Compound  Space group  Method  Remark  Average Fermi velocity [10⁵ m/s]
Au2BiSn  #187  r2SCAN meta-GGA  doubtful  8.552